TM predicts that the (10-10) surface of NiAuSn<sub>6</sub> [No. 148] (5.5 Å film) (remark: doubtful) has a density of states N(E) averaged over approximately E<sub>F</sub> ± 0.2 eV of 0.519 states/eV per atom.